Calculated properties

SrMg2O3 (strontium magnesium oxide) (Immm), (010) slab, 4.1 Å film by GGA-PBEsol => surface energy per unit area 0.94 J m-2
PtAgF4 (Fmmm) by vdW-DF-cx => near-Fermi-level density of states (DOS, window half-width ≈ 0.4 eV) 1.020 states/eV per atom
Sc4CNO2 (I4/mmm), (100) surface, 6.7 Å film by vdW-DF-C09 (remark: doubtful: it includes the strain energy of another functional's geometry) => surface energy per unit area 1.58 J m-2
Ca-Pt-In compound Ca3Pt8In (Cm), Ca-site Na (next to 4 Ca and 12 Pt), 1 in 9 by HSE06 => substitution energy E_sub 1.45 eV
Cr5Ge3C (P63/mcm), Cr-site Mn (8-fold site), 1 in 20 by r²SCAN (remark: doubtful) => substitution energy E_sub -1.01 eV
InAgGeO4 (I-4), neutral native O interstitial, 28-atom cell, from the pure elements by r²SCAN => formation energy 1.23 eV
dihafnium sulfide (Hf2S) (P63/mmc), Hf-site Cu, 1 in 16 by GGA-PBEsol => near-Fermi-level density of states (DOS, window half-width ≈ 0.4 eV) 0.466 states/eV per atom
titanium monofluoride (TiF) (R-3m), 2D sheet, 1 layer by r²SCAN+D3(BJ) => mean nearest-neighbour (NN) spacing 2.095 Å, thickness excluding van der Waals radii 4.595 Å, unit-cell parameter a 2.940 Å
NiMoF6 (nickel molybdenum fluoride) (R-3), neutral Mo antisite on the Ni site, 32-atom cell by r²SCAN => calculated widest gap in the density of states around E_F 0.989 eV, calculated energy of the lowest unoccupied state relative to the highest occupied state 0.000 eV
GaAl2N3 (gallium aluminum nitride) (P31m), (10-10) slab, 14.1 Å film by sX-LDA => electron affinity χ 3.08 eV
hafnium(IV) nitride (Hf3N4) (R-3m), (11-20) slab, 8.5 Å film by PET-OMat-S (machine-learned potential) => surface energy per unit area 1.99 J m-2
Cr2RhN (chromium rhodium nitride) (R3m), (11-20) slab, 4.0 Å film by r²SCAN => near-Fermi-level density of states (DOS, window half-width ≈ 0.2 eV) 1.266 states/eV per atom
Y2S3 (Pnma), (010) surface, 7.7 Å film by TASK => calculated min. direct gap 3.068 eV [lab value: bulk Y2S3 (monoclinic, P21/m): band gap = 2.58 eV]
tantalum tetrachloride (TaCl4) (C2/m), Ta-site Nb, 1 in 12 by rVV10 => substitution energy E_sub -0.02 eV
ST12 germanium, substitutional W impurity (site 1 of 2), 1 in 48 by HSE06 => unit-cell parameter a 5.947 Å, cell length c 7.071 Å, average of the 4 shortest interatomic distances from the doping site 2.527 Å, change in average atomic volume 0.012 %
Fe2Pd8Sb (C2/m) by GGA-PBEsol => lowest optical phonon frequency at Γ (imaginary shown as negative) 78.18 cm^-1